Simulation summary

At the GGA-PBEsol level, Ga4AlAs2Bi3 (Imm2) (remark: metallic, and in good metals electrons carry most of the heat; the lattice part leaves out scattering by electrons, so may be too high) shows a lowest optical phonon at the zone centre (negative if imaginary) of 31.86 cm⁻¹, a mean lattice thermal conductivity at 300 K of 6.976 W/(m K) and a mean lattice thermal conductivity at 300 K with a single isotope of each element of 7.007 W/(m K).